DFT results

When TiHf2N(100) [Cmmm] is calculated with r2SCAN meta-GGA, the γ_surf is 1.88 J m⁻².

When ordered Ga0.5Al0.5N [P3m1] is calculated with r2SCAN meta-GGA, the electron effective mass m* is 0.25 m₀.